MoN2 (P63/mmc) by PBEsol → lowest optical phonon frequency at Γ (imaginary shown as negative) 161.8 cm-1, direction-averaged lattice contribution to the thermal conductivity at 300 K 123.9 W/m·K, in-plane (⊥ c) lattice thermal conductivity at 300 K 117.7 W/m·K, lattice contribution to the c-axis thermal conductivity at 300 K 136.3 W/m·K, lattice thermal conductivity (κxx + κyy + κzz)/3 at 300 K with one isotope per element 176.2 W/m·K
monoclinic As2OSe2 (C2/m) by MACE-MPA-0+D3(BJ) (machine-learned potential) → lowest optical phonon frequency at Γ (imaginary shown as negative) -179.3 cm-1
Hf3Ni6Zn2Ga (Immm) by r2SCAN → lowest optical phonon frequency at Γ (imaginary shown as negative) 50.88 cm-1
tetragonal As2O2Se (I4/mmm) by HSE06 → lowest optical phonon frequency at Γ (imaginary shown as negative) -253.6 cm-1